Simulation summary

Mn(NH3)H2 [C2/m] was studied in r2SCAN+rVV10, where its calculated electronic band gap equals 1.5 eV.
LiGaSiO4 [I212121] was studied in DFT-HSE06, where its calculated electronic band gap equals 5.8 eV.
BaAu2Se2 [C2/m] was studied in DFT-HSE06, where its calculated electronic band gap equals 1.4 eV.
AlSiCN [Pmc2_1] was studied in DFT-HSE06, where its calculated electronic band gap equals 3.9 eV.